A gold atom occupying a boron lattice site in zinc-blende boron phosphide was studied in HSE06, where its shortest Au–P bond length, q = +2 equals 2.23 Å, its distance of the Au atom from the lattice site, charge +2 equals 0.22 Å, its shortest Au–P bond length, q = +1 equals 2.23 Å, its distance of the Au atom from the lattice site, charge +1 equals 0.17 Å, its shortest Au–P bond length, q = 0 equals 2.24 Å and its distance of the Au atom from the lattice site, charge 0 equals 0.13 Å.